First-principles data

(112̄0) trigonal Ca₂MgO₃ surface (P3̄m1, no. 164), d_slab = 6.5 Å; MACE-MPA-0 (machine-learned potential); surface energy γ 1.38 J/m^2
(001) tetragonal MoCo₈ surface (I4/mmm, no. 139), d_slab = 3.5 Å; BEEF-vdW (remark: doubtful: it includes the strain energy of another functional's geometry); surface energy γ 2.61 J/m^2
ThCrS3 (Pnma), (100) surface, 10.6 Å film; SevenNet-0 (machine-learned potential) (remark: not the ground state); surface energy γ 0.55 J/m^2
(112̄0) rhombohedral Hf₂TiNbN₄ surface (R3m, no. 160), d_slab = 6.2 Å; r2SCAN; surface energy γ 2.65 J/m^2
(101) tetragonal Ba₄Mg₃ surface (I4/mmm, no. 139), d_slab = 4.2 Å; LDA (remark: doubtful: it includes the strain energy of another functional's geometry); surface energy γ 0.70 J/m^2
(010) monoclinic LiSbS surface (P2₁/m, no. 11), d_slab = 6.5 Å; HSE06 (remark: doubtful: the cells may differ in a second way, such as a distortion that only some of them made, so their differences needn't come from the stated change); surface energy γ 0.54 J/m^2
(100) orthorhombic Ta₃Pd surface (Cmmm, no. 65), d_slab = 3.4 Å; HSE12s (remark: doubtful: it includes the strain energy of another functional's geometry); surface energy γ 2.71 J/m^2
(010) monoclinic In₃Al₂P₅ surface (C2/m, no. 12), d_slab = 7.5 Å; PBEsol; surface energy γ 0.75 J/m^2